DFT results

Nb5ZnSn3 (P63/mcm, hexagonal)
functional: r2SCAN
niobium 4d density of states at the Fermi energy per eV per niobium atom: 1.00
zinc 3d density of states at the Fermi energy per eV per zinc atom: 0.041
tin 5s density of states at the Fermi energy per eV per tin atom: 0.008
tin 5p density of states at the Fermi energy per eV per tin atom: 0.099

Fe7(HPO4)4(PO4)2 (P-1)
functional: r2SCAN+U
ratio of bulk modulus to shear modulus: 2.39
P-wave velocity VP: 6.43 km/s
shear wave velocity: 3.33 km/s
average sound velocity: 3.73 km/s
Debye temperature: 504 K
minimum lattice thermal conductivity κ_min: 1.5 W/(m K)

LaNi2Ga2 (P4/nmm, tetragonal)
functional: r2SCAN
reflectivity at 450 nm: 47 %
reflectivity at 550 nm: 57 %
reflectivity at 633 nm: 61 %
reflectivity at 650 nm: 61 %

C2H18MnN2O12S2 (P-1, triclinic)
functional: r2SCAN+U+rVV10
DOS effective mass md* of the conduction band: 0.52 mₑ
conduction band effective density of states Nc at 300 K: 9.5e+18 cm^-3
separation between the lowest conduction band and the next one of the same spin: 1.76 eV
energy of the opposite-spin conduction band minimum above the CBM: 0.14 eV
hole eff. mass: 36 mₑ
hole density-of-states effective mass: 11 mₑ

TlErP2Se6 (P21)
functional: r2SCAN+rVV10
6s-projected electron count per Tl site in the occupied bands: 1.9
mean energy of the filled thallium 6s states measured from the valence band edge: -4.10 eV
6p-projected electron count per Tl site in the occupied bands: 1.0
5d-projected electron count per Er site in the occupied bands: 1.8
3p-projected electron count per P site in the occupied bands: 3.0
4p-projected electron count per Se site in the occupied bands: 4.4

BaLaPd2 (P21/m)
functional: r2SCAN
volume per atom: 28.2 Å3/atom

MnFeAl (Pnma, orthorhombic)
functional: r2SCAN
density of electronic states at εF: 0.37 per eV per atom

La3YMg (C2/m, monoclinic)
functional: r2SCAN
main component Vzz of the EFG tensor at Y: 2.01 ×10²¹ V/m²
Y-site field-gradient asymmetry parameter: 0.52
main component Vzz of the EFG tensor at Mg: 0.32 ×10²¹ V/m²
Mg-site field-gradient asymmetry parameter: 0.98
magnitude of e²qQ/h at the Mg site: 1.53 MHz
position of the highest-frequency peak in the magnesium NQR spectrum: 0.406 MHz

DyMnSn2 (Pbam)
functional: r2SCAN
remark: 4f levels left out
density of states at the Fermi energy including spin-orbit interaction: 0.46 per eV per atom

CuMgRhF6 (P42nm, tetragonal)
functional: r2SCAN
volume per atom: 11.8 Å3/atom

CoPt12Ga3 (P4/mmm, tetragonal)
functional: r2SCAN
average Bader volume per Co atom: 9.7 Å³
average Bader volume per Pt atom: 16.4 Å³
average Bader volume per Ga atom: 10.2 Å³

EuCu4Al8 (I4/mmm, tetragonal)
functional: r2SCAN
ρλ figure of merit along the worst transport axis: 25.2 ×10⁻¹⁶ Ω m²

Cs2YP2S7 (C2, monoclinic)
functional: r2SCAN+rVV10
mean Bader charge on cesium atoms: 0.83 e
mean Bader charge on yttrium atoms: 2.06 e
mean Bader charge on phosphorus atoms: 1.50 e
mean Bader charge on sulfur atoms: -0.96 e

Cs2NaAsO4 (P21/m)
functional: r2SCAN
mean Bader charge on cesium atoms: 0.86 e
mean Bader charge on sodium atoms: 0.89 e
mean Bader charge on arsenic atoms: 2.74 e
mean Bader charge on oxygen atoms: -1.33 e

CrVO4 (Imma, orthorhombic)
functional: r2SCAN+U
DOS effective mass md* of the conduction band: 3.1 mₑ
conduction band effective density of states Nc at 300 K: 1.4e+20 cm^-3
separation between the lowest conduction band and the next one of the same spin: 0.00 eV
hole eff. mass: 1.7 mₑ
hole density-of-states effective mass: 1.9 mₑ
effective DOS Nv (T = 300 K): 6.6e+19 cm^-3

Fr2FeS2 (Ibam)
functional: r2SCAN+rVV10
average Bader volume per Fr atom: 41.5 Å³
average Bader volume per Fe atom: 12.6 Å³
average Bader volume per S atom: 33.3 Å³

LiBa4Pu3O12 (C2/m)
functional: r2SCAN+U
Pu-projected spin moment magnitude from a calculation with spin-orbit coupling: 2.51 μ_B
total ms (with SOC): 2.85 μB per formula unit

CrNiPdPt (I-4m2, tetragonal)
functional: r2SCAN
ρλ figure of merit along the worst transport axis: 17.7 ×10⁻¹⁶ Ω m²

YAuIn2 (P4/mmm, tetragonal)
functional: r2SCAN
yttrium 4d density of states at the Fermi energy per eV per yttrium atom: 0.78
gold 5d density of states at the Fermi energy per eV per gold atom: 0.12
indium 5s density of states at the Fermi energy per eV per indium atom: 0.038
indium 5p density of states at the Fermi energy per eV per indium atom: 0.31

Ra2PuO2(PO4)2 (C2/m, monoclinic)
functional: r2SCAN
DOS effective mass md* of the conduction band: 9.9 mₑ
conduction band effective density of states Nc at 300 K: 7.8e+20 cm^-3
separation between the lowest conduction band and the next one of the same spin: 0.09 eV
energy of the opposite-spin conduction band minimum above the CBM: 0.33 eV
hole eff. mass: 11 mₑ
hole density-of-states effective mass: 7.6 mₑ

C14H17ClN2 (P-1, triclinic)
functional: r2SCAN + SOC
SOC-induced valence-band spin splitting: 0.00 meV
valence-band spin-splitting strength αv: 0.00 eV Å
spin splitting ΔCB: 0.00 meV
SOC-induced spin-splitting parameter α (conduction band): 0.00 eV Å

CsNaCoBr4 (P21/m)
functional: r2SCAN+U+rVV10 shifted to the HSE06 gap
RI at 589 nm (along b): 1.76
index of refraction at 4° to the a-axis for a wavelength of 589 nm: 1.76
refractive index (589 nm, nearly ⊥ ab plane): 1.78

Ba5In2Al2IrO13Cl (P63/mmc, hexagonal)
functional: HSE06
size of the largest magnetic moment inside any iridium atomic sphere: 0.91 μ_B
size of the largest magnetic moment inside any oxygen atomic sphere: 0.10 μ_B

CdI2-type CoI2
functional: r2SCAN+U+rVV10
hole effective mass mh* in the (001) plane: 1.1 mₑ
hole effective mass along c: 32 mₑ

Na4GaIr3S8 (R-3m, rhombohedral)
functional: r2SCAN shifted to the HSE06 gap
n(E ⊥ c) at 589 nm: 3.10
RI at 589 nm (along c): 2.59

Mn2Fe2IrPtAl2 (P-4m2, tetragonal)
functional: r2SCAN
shear modulus G: 66.6 GPa
E-modulus: 176 GPa
ν: 0.32
ρ: 10.2 g/cm^3
inverse volume compressibility: 160 GPa
universal elastic anisotropy (AU): 2.6

Y3Mg3CuAuGa (P-6)
functional: r2SCAN
remark: metallic, and in good metals electrons carry most of the heat
ratio of bulk modulus to shear modulus: 2.06
P-wave velocity VP: 4.49 km/s
shear wave velocity: 2.44 km/s
average sound velocity: 2.72 km/s
Debye temperature: 288 K
minimum lattice thermal conductivity κ_min: 0.66 W/(m K)

La2Ru2Al (Immm, orthorhombic)
functional: r2SCAN
mean Bader charge on lanthanum atoms: 1.23 e
mean Bader charge on ruthenium atoms: -1.87 e
mean Bader charge on aluminum atoms: 1.27 e

CaNi2Pt (R-3m, rhombohedral)
functional: r2SCAN
ħω_p: 3.25 eV
root-mean-square Fermi velocity: 3.29 ×10⁵ m/s
ρ0λ product: 17.0 ×10⁻¹⁶ Ω m²
ωp,min: 3.12 eV
ħω_p (max): 3.32 eV
product of bulk resistivity and mean free path (ρ0λ) along the optimal axis: 16.1 ×10⁻¹⁶ Ω m²

ordered Ba0.5Sr0.5Cu (P-6m2, hexagonal)
functional: r2SCAN+rVV10
ρλ figure of merit along the worst transport axis: 29.3 ×10⁻¹⁶ Ω m²

Au2InSn3 (Ibam, orthorhombic)
functional: r2SCAN
free-carrier plasma energy without interband screening: 5.56 eV
unscreened plasma energy (minimum over polarisation directions): 5.30 eV
energy of the lowest plasmon mode: 11.93 eV
plasmonic quality factor −ε1/ε2 at 633 nm: 0.88
total solar absorptance of an opaque surface: 25 %
daylight transmission at 10 nm thickness: 21 %

Cs2Sr(N3)4 (Cmcm)
functional: HSE06
theoretical energy band gap: 5.21 eV